Computed values

| Compound | Space group | System | Functional | Remark | Result | measured |
|---|---|---|---|---|---|---|
| CuSnS2 | P4mm | sheet, 3 layers | rev-vdW-DF2 | - | DOS within ~0.2 eV of EF 0.417 states/eV per atom | - |
| Ti2SiGe | P-6m2 | (010) surface, 3.5 Å film | optB88-vdW | doubtful | DOS within ~0.2 eV of EF 0.452 states/eV per atom | - |
| Al2Ni | Immm | (001) facet, 4.0 Å film | DFT (PBE) | - | DOS within ~0.2 eV of EF 0.772 states/eV per atom | - |
| B2 CoFe | Pm-3m | - | r2SCAN meta-GGA | - | DOS within ~0.2 eV of EF 0.352 states/eV per atom; Fermi velocity averaged over the Fermi surface 5.857 10⁵ m/s; spin polarization P close to the Fermi level -20.25 %; maximum local spin moment 3.063 Bohr magnetons | ordered moment = 3 μB (B2, for Fe, ordered alloy, approximate value, polarised neutron diffraction) |
| Al2CoCu | P4/mmm | (110) facet, 6.0 Å film | RPBE | - | DOS within ~0.2 eV of EF 0.570 states/eV per atom | - |
| Zr2N | P42/mnm | (001) surface, 4.9 Å film | r2SCAN meta-GGA | - | DOS within ~0.2 eV of EF 0.905 states/eV per atom | - |
| half-Heusler SnInLi | - | (110) facet, 7.1 Å film | DFT (PBE) | - | DOS within ~0.2 eV of EF 0.209 states/eV per atom | - |
| NiPdGeSi | Pmn2_1 | (100) facet, 6.7 Å film | DFT (PBE) | - | DOS within ~0.2 eV of EF 0.392 states/eV per atom | - |
| rock-salt YSb | - | (110) facet, 10.8 Å film | DFT (PBEsol) | - | DOS within ~0.2 eV of EF 0.337 states/eV per atom | - |
| VSe2 | P-3m1 | two-dimensional crystal, 1 layer | DFT-LDA | - | DOS within ~0.2 eV of EF 0.863 states/eV per atom; maximum local spin moment 0.001 Bohr magnetons | - |
| FeMnKAs2 | Cmme | - | DFT-LDA | - | DOS within ~0.2 eV of EF 0.703 states/eV per atom; spin polarization P close to the Fermi level -49.29 %; maximum local spin moment 1.692 Bohr magnetons | - |
| ReNbSi | P-62m | (10-10) facet, 11.9 Å film | r2SCAN meta-GGA | - | DOS within ~0.2 eV of EF 0.445 states/eV per atom | - |
| PdTiSi2 | Pmn2_1 | - | PBE+rVV10L | - | DOS within ~0.2 eV of EF 0.410 states/eV per atom | - |
| Nb2AsP | Imm2 | (010) surface, 5.1 Å film | optB88-vdW | - | DOS within ~0.2 eV of EF 0.939 states/eV per atom | - |
| Co2Fe | P-3m1 | (0001) facet, 18.5 Å film | rSCAN | - | DOS within ~0.2 eV of EF 0.872 states/eV per atom; spin polarization P close to the Fermi level -69.35 %; maximum local spin moment 2.860 Bohr magnetons | - |
| GaHf2Si | Pmn2_1 | (100) facet, 7.4 Å film | r2SCAN meta-GGA | - | DOS within ~0.2 eV of EF 0.537 states/eV per atom | - |
| Pd2GeSi | Pmn2_1 | (100) facet, 5.2 Å film | r2SCAN meta-GGA | - | DOS within ~0.2 eV of EF 0.367 states/eV per atom | - |
| TiVO4 | Cmmm | - | DFT (PBE) | - | DOS within ~0.2 eV of EF 0.462 states/eV per atom; spin polarization P close to the Fermi level 99.71 %; maximum local spin moment 0.912 Bohr magnetons | - |
| TiO | P-6m2 | (11-20) facet, 7.0 Å film | PBEsol+U | - | DOS within ~0.2 eV of EF 0.755 states/eV per atom | - |
| L11 NiCu | - | (11-20) facet, 6.2 Å film | DFT (PBEsol) | - | DOS within ~0.2 eV of EF 1.248 states/eV per atom | - |
| NiCoB | Ima2 | - | DFT (PBEsol) | - | DOS within ~0.2 eV of EF 1.001 states/eV per atom; spin polarization P close to the Fermi level -26.19 %; maximum local spin moment 0.274 Bohr magnetons | - |
| CuO | - | (101) surface slab, about 8 Å thick | DFT (PBE) | - | DOS within ~0.2 eV of EF 0.714 states/eV per atom | - |
| Nb2TaC3 | Immm | (001) facet, 14.3 Å film | DFT (PBE) | - | DOS within ~0.2 eV of EF 0.411 states/eV per atom | - |
| Co2VSi | Fm-3m | (110) facet, 4.0 Å film | RPBE | - | DOS within ~0.2 eV of EF 0.819 states/eV per atom; spin polarization P close to the Fermi level -13.93 %; maximum local spin moment 0.447 Bohr magnetons | - |